formula, symmetry, method, bulk modulus [GPa], experimental value
K2Be2AsBi, P-6m2, PET-OMAD-S (machine-learned potential), 33, -
beta-HGaO2, Pmn2_1, PBE, 126, -
face-centered cubic hafnium, -, r2SCAN, 105, "Hf (hcp, P63/mmc): bulk modulus = 108 GPa"
NbTa2N3, P-6, MACE-MPA-0 (machine-learned potential), 362, -
HgCd7S6Te2, P3m1, SevenNet-0 (machine-learned potential), 44, -
Cu2InGaO4, P-3m1, MACE-MPA-0 (machine-learned potential), 129, -
WZrO4, Pc, PET-OMat-S (machine-learned potential), 214, -
CoZnO2, P-6m2, vdW-DF-cx, 167, -